Task: estimate the AM05 result for TiZr2Y3N6 in C2/m, #12 (remark: doubtful: it includes the strain energy of another functional's geometry).
Answer: ΔH_mix relative to YTiN2 (R-3m) and YZrN2 (R-3m) 14.10 meV/atom